First-principles data

O adatom on bare ZrN(100) by transition-state theory on rev-vdW-DF2 with r2SCAN+rVV10's prefactor (remark: the same calculation in r2SCAN+rVV10 missed its lab check on barriers; the program warned about an electronic state) => jump rate per path along the easiest diffusion direction at 25 °C 2.8e+07 s⁻¹, jump rate per path along the easiest diffusion direction at 100 °C 2.8e+08 s⁻¹, jump rate per path along the easiest diffusion direction at 250 °C 4e+09 s⁻¹, jump rate per path along the easiest diffusion direction at 400 °C 1.7e+10 s⁻¹
single Co adatom on Rh(1 ML, pseudomorphic)/Cu(111) by transition-state theory on r2SCAN+rVV10 with PBEsol's prefactor (remark: not checked against measurements; the slab's magnetism may be an artefact; the added element's arrangement is assumed; only a scale, as the barrier is under 3 kT) => jump rate per path along the easiest diffusion direction at 25 °C 2e+11 s⁻¹, jump rate per path along the easiest diffusion direction at 100 °C 3.6e+11 s⁻¹, jump rate per path along the easiest diffusion direction at 250 °C 7e+11 s⁻¹, jump rate per path along the easiest diffusion direction at 400 °C 1e+12 s⁻¹
a single P adatom on Os(0001) by transition-state theory on RPBE with r2SCAN+rVV10's prefactor (remark: the same calculation in r2SCAN+rVV10 missed its lab check on barriers) => jump rate per path along the easiest diffusion direction at 25 °C 23000 s⁻¹, jump rate per path along the easiest diffusion direction at 100 °C 1.1e+06 s⁻¹, jump rate per path along the easiest diffusion direction at 250 °C 9.8e+07 s⁻¹, jump rate per path along the easiest diffusion direction at 400 °C 1.2e+09 s⁻¹
single Co adatom on the Ta(110) surface alloy with 25 at.% Cu in the outermost layer by transition-state theory on PBEsol with r2SCAN+rVV10's prefactor (remark: not checked against measurements; the adatom is metastable, as it's lower once it enters or rearranges the surface; functionals disagree on its spin; the added element's arrangement is assumed) => jump rate per path along the easiest diffusion direction at 25 °C 0.015 s⁻¹, jump rate per path along the easiest diffusion direction at 100 °C 12 s⁻¹, jump rate per path along the easiest diffusion direction at 250 °C 27000 s⁻¹, jump rate per path along the easiest diffusion direction at 400 °C 1.9e+06 s⁻¹
single Au adatom supported on a MoSe2 monolayer sheet by transition-state theory on HSE06//r2SCAN+rVV10 with r2SCAN+rVV10's prefactor (remark: the same calculation in r2SCAN+rVV10 missed its lab check on barriers; only a scale, as the barrier is under 3 kT) => jump rate per path along the easiest diffusion direction at 25 °C 1.2e+11 s⁻¹, jump rate per path along the easiest diffusion direction at 100 °C 1.4e+11 s⁻¹, jump rate per path along the easiest diffusion direction at 250 °C 1.6e+11 s⁻¹, jump rate per path along the easiest diffusion direction at 400 °C 1.7e+11 s⁻¹
single Hf adatom on the Nb(110) surface by transition-state theory on PBEsol with r2SCAN+rVV10's prefactor (remark: the same calculation in r2SCAN+rVV10 missed its lab check on barriers) => jump rate per path along the easiest diffusion direction at 25 °C 4.5e+07 s⁻¹, jump rate per path along the easiest diffusion direction at 100 °C 3.5e+08 s⁻¹, jump rate per path along the easiest diffusion direction at 250 °C 3.6e+09 s⁻¹, jump rate per path along the easiest diffusion direction at 400 °C 1.3e+10 s⁻¹
a single Re adatom on bare AlN(10-10) by transition-state theory on HSE06//r2SCAN+rVV10 with r2SCAN+rVV10's prefactor (remark: the same calculation in r2SCAN+rVV10 missed its lab check on barriers; assumes that the spin changes freely along the path; functionals disagree on its spin) => jump rate per path along the easiest diffusion direction at 25 °C 4.5e+08 s⁻¹, jump rate per path along the easiest diffusion direction at 100 °C 2.4e+09 s⁻¹, jump rate per path along the easiest diffusion direction at 250 °C 1.7e+10 s⁻¹, jump rate per path along the easiest diffusion direction at 400 °C 4.9e+10 s⁻¹
single cobalt adatom supported on monolayer ZrS2 in the 1T phase by transition-state theory on PBEsol with r2SCAN+rVV10's prefactor (remark: the same calculation in r2SCAN+rVV10 missed its lab check on barriers) => jump rate per path along the easiest diffusion direction at 25 °C 2.3e-09 s⁻¹, jump rate per path along the easiest diffusion direction at 100 °C 4.6e-05 s⁻¹, jump rate per path along the easiest diffusion direction at 250 °C 3.6 s⁻¹, jump rate per path along the easiest diffusion direction at 400 °C 1800 s⁻¹
single W adatom on the Ru(0001) surface alloy with 25 at.% Ge in the outermost layer by transition-state theory on r2SCAN+rVV10 (remark: not checked against measurements; the slab's magnetism may be an artefact; the added element's arrangement is assumed; the prefactor is assumed, and may be tenfold off) => jump rate per path along the easiest diffusion direction at 25 °C 0.32 s⁻¹, jump rate per path along the easiest diffusion direction at 100 °C 190 s⁻¹, jump rate per path along the easiest diffusion direction at 250 °C 290000 s⁻¹, jump rate per path along the easiest diffusion direction at 400 °C 1.8e+07 s⁻¹
one osmium atom adsorbed on the bare (0001) face of β-phase Si3N4 by transition-state theory on PBEsol with r2SCAN+rVV10's prefactor (remark: the same calculation in r2SCAN+rVV10 missed its lab check on barriers; the surface is metastable, as it has a lower form) => jump rate per path along the easiest diffusion direction at 25 °C 7.5e-43 s⁻¹, jump rate per path along the easiest diffusion direction at 100 °C 7.8e-32 s⁻¹, jump rate per path along the easiest diffusion direction at 250 °C 2.8e-19 s⁻¹, jump rate per path along the easiest diffusion direction at 400 °C 2.6e-12 s⁻¹
a single W adatom on bare CoSi2(111), ending in a Si-Co-Si trilayer by transition-state theory on rev-vdW-DF2 with r2SCAN+rVV10's prefactor (remark: the same calculation in r2SCAN+rVV10 missed its lab check on barriers) => jump rate per path along the easiest diffusion direction at 25 °C 4.1e-34 s⁻¹, jump rate per path along the easiest diffusion direction at 100 °C 7.7e-25 s⁻¹, jump rate per path along the easiest diffusion direction at 250 °C 2.9e-14 s⁻¹, jump rate per path along the easiest diffusion direction at 400 °C 2.1e-08 s⁻¹
single Fe adatom on the clean (0001) surface of α-quartz SiO2, reconstructed into siloxane bridges by transition-state theory on r2SCAN+rVV10 (remark: this method missed its lab check on barriers; a lower route may have been missed; the prefactor is assumed, and may be tenfold off; only a scale, as the barrier is under 3 kT) => jump rate per path along the easiest diffusion direction at 250 °C 5.6e+11 s⁻¹, jump rate per path along the easiest diffusion direction at 400 °C 1.4e+12 s⁻¹
a single Ge adatom on Mg(0001) by transition-state theory on r2SCAN+rVV10 (remark: this method missed its lab check on barriers; only a scale, as the barrier is under 3 kT) => jump rate per path along the easiest diffusion direction at 100 °C 1.9e+11 s⁻¹, jump rate per path along the easiest diffusion direction at 250 °C 4e+11 s⁻¹, jump rate per path along the easiest diffusion direction at 400 °C 6.1e+11 s⁻¹
isolated platinum adatom on TiN(111) with NH groups filling all nitrogen sites of the next growth layer by transition-state theory on r2SCAN+rVV10 (remark: this method missed its lab check on barriers; a lower site may have been missed; the adatom is metastable, as it's lower once it enters or rearranges the surface; it has partly or wholly broken a bond of the surface; an idealized termination; the prefactor is assumed, and may be tenfold off; only a scale, as the barrier is under 3 kT) => jump rate per path along the easiest diffusion direction at 250 °C 5.7e+11 s⁻¹, jump rate per path along the easiest diffusion direction at 400 °C 1.4e+12 s⁻¹
single Ge adatom on θ-TaN(0001) carrying a complete NH layer on the next N sites by transition-state theory on r2SCAN+rVV10 with rev-vdW-DF2's prefactor (remark: this method missed its lab check on barriers; the program warned about an electronic state; the slab's magnetism may be an artefact; an idealized termination) => jump rate per path along the easiest diffusion direction at 25 °C 4000 s⁻¹, jump rate per path along the easiest diffusion direction at 100 °C 260000 s⁻¹, jump rate per path along the easiest diffusion direction at 250 °C 3.1e+07 s⁻¹, jump rate per path along the easiest diffusion direction at 400 °C 4.4e+08 s⁻¹
isolated Au adatom on strained Al(111) (in-plane ε_xx = ε_yy = −1.5%) by transition-state theory on r2SCAN+rVV10 (remark: not checked against measurements) => jump rate per path along the easiest diffusion direction at 25 °C 9.4e+09 s⁻¹, jump rate per path along the easiest diffusion direction at 100 °C 2.6e+10 s⁻¹
Ta adatom on bare NiAl(110) by transition-state theory on RPBE with r2SCAN+rVV10's prefactor (remark: the same calculation in r2SCAN+rVV10 missed its lab check on barriers) => jump rate per path along the easiest diffusion direction at 25 °C 3.3 s⁻¹, jump rate per path along the easiest diffusion direction at 100 °C 1000 s⁻¹, jump rate per path along the easiest diffusion direction at 250 °C 700000 s⁻¹, jump rate per path along the easiest diffusion direction at 400 °C 2.6e+07 s⁻¹
single iridium adatom supported on monolayer SnS2 in the 1T phase by transition-state theory on HSE06//r2SCAN+rVV10 (remark: the same calculation in r2SCAN+rVV10 missed its lab check on barriers; the prefactor is assumed, and may be tenfold off) => jump rate per path along the easiest diffusion direction at 25 °C 1.3e-27 s⁻¹, jump rate per path along the easiest diffusion direction at 100 °C 1.6e-19 s⁻¹, jump rate per path along the easiest diffusion direction at 250 °C 2.7e-10 s⁻¹, jump rate per path along the easiest diffusion direction at 400 °C 3.8e-05 s⁻¹
single Nb adatom on the Pd(100) surface by transition-state theory on r2SCAN+rVV10 with PBEsol's prefactor (remark: this method missed its lab check on barriers; the adatom is metastable, as it's lower once it enters or rearranges the surface; the slab's magnetism may be an artefact) => jump rate per path along the easiest diffusion direction at 25 °C 8e-19 s⁻¹, jump rate per path along the easiest diffusion direction at 100 °C 1.2e-12 s⁻¹, jump rate per path along the easiest diffusion direction at 250 °C 1.3e-05 s⁻¹, jump rate per path along the easiest diffusion direction at 400 °C 0.10 s⁻¹
one Al adatom on strained Ag(111) (ε_xx = ε_yy = +3%) by transition-state theory on r2SCAN+rVV10 (remark: not checked against measurements; only a scale, as the barrier is under 3 kT) => jump rate per path along the easiest diffusion direction at 25 °C 7.1e+11 s⁻¹, jump rate per path along the easiest diffusion direction at 100 °C 9.4e+11 s⁻¹, jump rate per path along the easiest diffusion direction at 250 °C 1.3e+12 s⁻¹, jump rate per path along the easiest diffusion direction at 400 °C 1.5e+12 s⁻¹
single copper adatom supported on monolayer HfSe2 in the 1T phase by transition-state theory on rev-vdW-DF2 with r2SCAN+rVV10's prefactor (remark: the same calculation in r2SCAN+rVV10 missed its lab check on barriers) => jump rate per path along the easiest diffusion direction at 25 °C 2800 s⁻¹, jump rate per path along the easiest diffusion direction at 100 °C 190000 s⁻¹, jump rate per path along the easiest diffusion direction at 250 °C 2.2e+07 s⁻¹, jump rate per path along the easiest diffusion direction at 400 °C 3.1e+08 s⁻¹
single Re adatom on the Rh(100) surface by transition-state theory on r2SCAN+rVV10 (remark: this method missed its lab check on barriers; the adatom is metastable, as it's lower once it enters or rearranges the surface; the program warned about an electronic state) => jump rate per path along the easiest diffusion direction at 25 °C 1.4e-15 s⁻¹, jump rate per path along the easiest diffusion direction at 100 °C 4.2e-10 s⁻¹, jump rate per path along the easiest diffusion direction at 250 °C 0.00078 s⁻¹, jump rate per path along the easiest diffusion direction at 400 °C 2.3 s⁻¹
Bi adatom on bare TiC(100) by transition-state theory on rev-vdW-DF2 with r2SCAN+rVV10's prefactor (remark: the same calculation in r2SCAN+rVV10 missed its lab check on barriers) => jump rate per path along the easiest diffusion direction at 25 °C 2.4e+09 s⁻¹, jump rate per path along the easiest diffusion direction at 100 °C 9.3e+09 s⁻¹, jump rate per path along the easiest diffusion direction at 250 °C 4.4e+10 s⁻¹, jump rate per path along the easiest diffusion direction at 400 °C 1e+11 s⁻¹
single Ag adatom on the Fe(100) surface by transition-state theory on r2SCAN+rVV10 with RPBE's prefactor (remark: this method missed its lab check on barriers) => jump rate per path along the easiest diffusion direction at 25 °C 19000 s⁻¹, jump rate per path along the easiest diffusion direction at 100 °C 760000 s⁻¹, jump rate per path along the easiest diffusion direction at 250 °C 5.1e+07 s⁻¹, jump rate per path along the easiest diffusion direction at 400 °C 5.2e+08 s⁻¹
single Al adatom on the Ir(110) surface by transition-state theory on r2SCAN+rVV10 with PBEsol's prefactor (remark: this method missed its lab check on barriers; the program warned about an electronic state; the slab's magnetism may be an artefact) => jump rate per path along the easiest diffusion direction at 25 °C 1.5e+07 s⁻¹, jump rate per path along the easiest diffusion direction at 100 °C 1.7e+08 s⁻¹, jump rate per path along the easiest diffusion direction at 250 °C 2.8e+09 s⁻¹, jump rate per path along the easiest diffusion direction at 400 °C 1.3e+10 s⁻¹
single V adatom on clean Si(100)-p(2×2) with buckled dimers by transition-state theory on HSE06//r2SCAN+rVV10 with r2SCAN+rVV10's prefactor (remark: the same calculation in r2SCAN+rVV10 missed its lab check on barriers; the adatom is metastable, as it's lower once it enters or rearranges the surface; it lies within the top layers, so is no ordinary adatom; assumes that the spin changes freely along the path; functionals disagree on its spin) => jump rate per path along the easiest diffusion direction at 25 °C 21000 s⁻¹, jump rate per path along the easiest diffusion direction at 100 °C 1.2e+06 s⁻¹, jump rate per path along the easiest diffusion direction at 250 °C 1.3e+08 s⁻¹, jump rate per path along the easiest diffusion direction at 400 °C 1.8e+09 s⁻¹
single Zr adatom on the Ti(0001) surface by transition-state theory on PBEsol (remark: the same calculation in r2SCAN+rVV10 missed its lab check on barriers; the program warned about an electronic state; only a scale, as the barrier is under 3 kT) => jump rate per path along the easiest diffusion direction at 100 °C 4.6e+10 s⁻¹, jump rate per path along the easiest diffusion direction at 250 °C 1e+11 s⁻¹, jump rate per path along the easiest diffusion direction at 400 °C 1.6e+11 s⁻¹
single cobalt adatom on cobalt (0001) with gallium on a quarter of the top-layer lattice sites by transition-state theory on RPBE (remark: not checked against measurements; the added element's arrangement is assumed) => jump rate per path along the easiest diffusion direction at 25 °C 25 s⁻¹, jump rate per path along the easiest diffusion direction at 100 °C 4100 s⁻¹, jump rate per path along the easiest diffusion direction at 250 °C 1.4e+06 s⁻¹, jump rate per path along the easiest diffusion direction at 400 °C 3.5e+07 s⁻¹
single Hf adatom on bare W-terminated WC(0001) by transition-state theory on RPBE with r2SCAN+rVV10's prefactor (remark: the same calculation in r2SCAN+rVV10 missed its lab check on barriers) => jump rate per path along the easiest diffusion direction at 25 °C 2.3e+09 s⁻¹, jump rate per path along the easiest diffusion direction at 100 °C 8.3e+09 s⁻¹, jump rate per path along the easiest diffusion direction at 250 °C 3.7e+10 s⁻¹
single Ti adatom on the Pt(100) surface by transition-state theory on r2SCAN+rVV10 (remark: this method missed its lab check on barriers; the adatom is metastable, as it's lower once it enters or rearranges the surface) => jump rate per path along the easiest diffusion direction at 25 °C 1.6e-12 s⁻¹, jump rate per path along the easiest diffusion direction at 100 °C 1.3e-07 s⁻¹, jump rate per path along the easiest diffusion direction at 250 °C 0.050 s⁻¹, jump rate per path along the easiest diffusion direction at 400 °C 62 s⁻¹
lone Au adatom on biaxially stretched single-layer WS2 (3% tensile strain) by transition-state theory on rev-vdW-DF2 (remark: the same calculation in r2SCAN+rVV10 missed its lab check on barriers; the prefactor is assumed, and may be tenfold off; only a scale, as the barrier is under 3 kT) => jump rate per path along the easiest diffusion direction at 25 °C 5.3e+11 s⁻¹, jump rate per path along the easiest diffusion direction at 100 °C 1.1e+12 s⁻¹, jump rate per path along the easiest diffusion direction at 250 °C 2.7e+12 s⁻¹, jump rate per path along the easiest diffusion direction at 400 °C 4.7e+12 s⁻¹
Sb adatom on bare GaAs(110) by transition-state theory on HSE06//r2SCAN+rVV10 with r2SCAN+rVV10's prefactor (remark: the same calculation in r2SCAN+rVV10 missed its lab check on barriers) => jump rate per path along the easiest diffusion direction at 25 °C 470000 s⁻¹, jump rate per path along the easiest diffusion direction at 100 °C 1e+07 s⁻¹, jump rate per path along the easiest diffusion direction at 250 °C 3.3e+08 s⁻¹, jump rate per path along the easiest diffusion direction at 400 °C 2.3e+09 s⁻¹